Simulation summary

Within r2SCAN+U, monoclinic Ca2CoHfO6 [P2_1/c, #14] is found to have a first-neighbor distance r(Co–O) of 1.88 Å, a first-neighbor distance r(Hf–O) of 2.05 Å and a first-neighbor distance r(Ca–O) of 2.35 Å.
monoclinic Ag3IBr6 [P2_1, #4] was studied in r2SCAN+rVV10, where its first-neighbor distance r(Ag–Br) equals 2.53 Å and its first-neighbor distance r(I–Br) equals 2.68 Å.
tetragonal In2Te2S [I4_1md, #109] was studied in r2SCAN+rVV10, where its first-neighbor distance r(In–S) equals 2.43 Å and its first-neighbor distance r(In–Te) equals 2.80 Å.
Within r2SCAN, monoclinic RbErP2O7 [P2_1/c, #14] is found to have a first-neighbor distance r(P–O) of 1.50 Å, a first-neighbor distance r(Er–O) of 2.17 Å and a first-neighbor distance r(Rb–O) of 2.95 Å.
CsBeCrSe3 [Cmcm] was studied in r2SCAN+rVV10, where its first-neighbor distance r(Be–Se) equals 2.21 Å, its first-neighbor distance r(Cr–Se) equals 2.56 Å and its first-neighbor distance r(Cs–Se) equals 3.57 Å.
C6H7Br2NO [P21/c] was studied in r2SCAN+rVV10, where its first-neighbor distance r(H–O) equals 0.98 Å, its first-neighbor distance r(C–H) equals 1.08 Å, its first-neighbor distance r(C–N) equals 1.15 Å, its C–C nearest-neighbor distance equals 1.48 Å and its first-neighbor distance r(C–Br) equals 1.93 Å.
Within r2SCAN, tetragonal Mg2TiPt9 [P4/mmm, #123] is found to have a Pt–Pt nearest-neighbor distance of 2.74 Å, a first-neighbor distance r(Ti–Pt) of 2.74 Å and a first-neighbor distance r(Mg–Pt) of 2.76 Å.
Within r2SCAN, tetragonal Mn3Ge5 [P-4n2, #118] is found to have a first-neighbor distance r(Mn–Ge) of 2.44 Å.
Within r2SCAN, SrCa4Pd [Immm] is found to have a Pd–Pd nearest-neighbor distance of 2.80 Å, a first-neighbor distance r(Ca–Pd) of 2.87 Å and a first-neighbor distance r(Sr–Ca) of 3.94 Å.
tetragonal CrNi5P [P4/mmm, #123] was studied in r2SCAN, where its first-neighbor distance r(Ni–P) equals 2.21 Å and its first-neighbor distance r(Cr–Ni) equals 2.52 Å.
tetragonal V4Ga2N [I4_1/amd, #141] was studied in r2SCAN, where its first-neighbor distance r(V–N) equals 1.98 Å and its first-neighbor distance r(V–Ga) equals 2.65 Å.
Within r2SCAN+U, MgV2O2(PO4)2 [P1] is found to have a first-neighbor distance r(P–O) of 1.51 Å, a first-neighbor distance r(V–O) of 1.66 Å and a first-neighbor distance r(Mg–O) of 1.97 Å.
Within r2SCAN, Li2YbPuF8 [I-4] is found to have a first-neighbor distance r(Li–F) of 1.90 Å, a first-neighbor distance r(Yb–F) of 2.27 Å and a first-neighbor distance r(Pu–F) of 2.32 Å.
orthorhombic Zr4Sn [Imma, #74] was studied in r2SCAN, where its Zr–Zr nearest-neighbor distance equals 2.91 Å and its first-neighbor distance r(Zr–Sn) equals 3.05 Å.
MgFeGe [Pnma] was studied in r2SCAN, where its first-neighbor distance r(Fe–Ge) equals 2.46 Å and its first-neighbor distance r(Mg–Ge) equals 2.80 Å.
Within r2SCAN+rVV10, orthorhombic BaAgAuTe2 [Cmme, #67] is found to have a first-neighbor distance r(Au–Te) of 2.59 Å, a first-neighbor distance r(Ag–Te) of 2.95 Å and a first-neighbor distance r(Ba–Te) of 3.58 Å.
Within r2SCAN, hexagonal BaYGe4N7 [P6_3mc, #186] is found to have a first-neighbor distance r(Ge–N) of 1.82 Å, a first-neighbor distance r(Y–N) of 2.33 Å and a first-neighbor distance r(Ba–N) of 3.10 Å.
Within r2SCAN, orthorhombic CuMgAuO4 [Imma, #74] is found to have a first-neighbor distance r(Cu–O) of 1.83 Å, a first-neighbor distance r(Mg–O) of 1.94 Å and a first-neighbor distance r(Au–O) of 1.98 Å.
trigonal PbErInCl6 [P-31c, #163] was studied in r2SCAN+rVV10, where its first-neighbor distance r(Er–Cl) equals 2.61 Å, its first-neighbor distance r(Pb–Cl) equals 2.89 Å and its first-neighbor distance r(In–Cl) equals 3.14 Å.
Within r2SCAN, monoclinic Pd4Pt2Sn [C2/m, #12] is found to have a Pd–Pd nearest-neighbor distance of 2.77 Å, a first-neighbor distance r(Pd–Pt) of 2.77 Å, a Pt–Pt nearest-neighbor distance of 2.77 Å and a first-neighbor distance r(Pd–Sn) of 2.78 Å.
Within r2SCAN, monoclinic InZr5S8 [Cm, #8] is found to have a first-neighbor distance r(Zr–S) of 2.53 Å and a first-neighbor distance r(In–S) of 3.10 Å.
Ba2Ac2Fe4O11 [Cmmm] was studied in r2SCAN+U, where its first-neighbor distance r(Fe–O) equals 1.88 Å, its first-neighbor distance r(Ac–O) equals 2.66 Å and its first-neighbor distance r(Ba–O) equals 2.83 Å.
trigonal FrRbAg2Te2 [P-3m1, #164] was studied in r2SCAN+rVV10, where its first-neighbor distance r(Ag–Te) equals 2.78 Å, its first-neighbor distance r(Rb–Ag) equals 3.74 Å and its first-neighbor distance r(Fr–Te) equals 3.97 Å.
monoclinic C4H6N7NaO2 [P2_1/c, #14] was studied in r2SCAN+rVV10, where its first-neighbor distance r(O–H) equals 0.98 Å, its first-neighbor distance r(C–H) equals 1.08 Å, its N–N nearest-neighbor distance equals 1.31 Å, its first-neighbor distance r(C–N) equals 1.33 Å and its first-neighbor distance r(Na–O) equals 2.32 Å.